Calculated properties

InSbS2 (P2/m) by r2SCAN => D(E) averaged from about 0.2 eV below to about 0.2 eV above EF 0.128 states/eV per atom